Simulation summary

With r²SCAN, we obtain for a Ga-for-Hf substitution in monoclinic HfZrO4 [Pc] (an ordered alloy) a metastable (−2/−1) double acceptor level above the valence band of 4.62 eV.
Calculations on the (100) surface of orthorhombic MgNiGe [Pnma] (a half-occupied layer of Mg termination above Ni, Ge, Ge, Ni, 2 Mg and Ni) with r²SCAN yield an isotropic part of the surface stress tensor (positive for tension) of 1.7 N/m.
Calculations on the (100) surface of cubic ZrCoBi [F-43m] (a half-occupied layer of Co termination above ZrBi) with r²SCAN yield a γ_surf of 1.71 J/m2.
Calculations on interstitial H in cubic Zn4TeSe3 [P-43m] (in the growth that favours it most) with r²SCAN+rVV10 with HSE06 band edges yield an energy of formation for net charge +1 with the electron chemical potential at the VBM of 0.93 eV, an energy of formation for net charge 0 with the electron chemical potential at the VBM of 2.70 eV and an energy of formation for net charge -1 with the electron chemical potential at the VBM of 3.34 eV.
Calculations on the (100) surface of monoclinic Sr2Al [C2/m] (Sr termination above Sr and Al) with r²SCAN yield a workfunction of 2.72 eV.
With r²SCAN, we obtain for a chemically disordered alloy of LaPdxNi1−xGe2 (x = 0.25) [Cmcm] an alloy mixing energy E_mix of 0.4 meV per atom, a mixing enthalpy interaction parameter of 0.009 eV per shared site, a D_calc of 7.44 g/cm³ and a unit-cell volume increase over the Vegard value of 0.0 %.
With r²SCAN+rVV10 with HSE06 band edges, we obtain for a Mg-for-Al substitution in monoclinic AlICl6 [P2_1] a ZPL of the conduction-band-to-defect transition (initial charge state 0) of 1.84 eV, a Franck–Condon relaxation energy on electron trapping by the 0 charge state of 1.34 eV, a mean phonon energy ħω for electron capture at q = 0 of 21 meV, a lower limit on the Huang–Rhys factor for electron capture by a center of charge 0 of 63.6 and a classical nonradiative multiphonon (NMP) barrier for electron capture in charge state 0 of 0.05 eV.
With r²SCAN with HSE06 band edges, we obtain for a Mg-on-Mo antisite in hexagonal MgMoN2 [P6_3/mmc] a (−2/−1) double acceptor level above the valence band of 0.33 eV and a (−2/−1) double acceptor level below the conduction band of 0.92 eV.
Calculations on the (100) surface of monoclinic BaSb2 [P2_1/m] (Ba termination above Sb) with r²SCAN+rVV10 yield an isotropic part of the surface stress tensor (positive for tension) of 0.3 N/m.
Calculations on the (310) surface of tetragonal ZnCN2 [I-42d] (Zn termination above N, from the bulk band edges) with r²SCAN yield a VBM depth below vacuum of 6.28 eV.
Calculations on a neutral In-site vacancy in orthorhombic IrIn3 [Pnma] (site 8d at 0.17 0.55 0.86, In-rich) with r²SCAN yield a defect formation energy of 1.12 eV.
With r²SCAN with HSE06 band edges, we obtain for a Tb-for-Sr substitution in hexagonal Sr3SbBO3 [P6_3/mmc] (site 2b at 0 0 0.25) (remark: further charges may be stable) a number of unpaired spins in the +1 charge state (4f electrons not counted) of 0.00 and a number of unpaired spins in the 0 charge state (4f electrons not counted) of 1.
With r²SCAN with HSE06 band edges, we obtain for Ho vacancy in Li3HoSb2 [P-3m1] (in the growth that favours it most) (remark: further charges may be stable) an energy of formation for net charge 0 with the electron chemical potential at the VBM of 1.17 eV, an energy of formation for net charge -1 with the electron chemical potential at the VBM of 1.17 eV, an energy of formation for net charge -2 with the electron chemical potential at the VBM of 1.19 eV and an energy of formation for net charge -3 with the electron chemical potential at the VBM of 1.24 eV.
Calculations on the (010) surface of monoclinic Cu2C5NH4SCl [Pc] (Cl termination above Cu and Cu, from the bulk band edges) with r²SCAN yield a VBM depth below vacuum of 5.15 eV.
With PBE0, we obtain for the complex formed by an O-site vacancy and interstitial H in sinoite (Si2N2O) (remark: v_O–H_i(+3) is lower with its parts further apart; the atom fills the vacancy) a (+1/+3) transition level above the valence band of 0.40 eV.
With r²SCAN, we obtain for the (10-1) surface of SrCu(OH)4·H2O [P2/c] (ending in H over half a plane of O, H, H, SrO, H and 2 O, from the bulk band edges) a CBM depth below vacuum of 2.35 eV.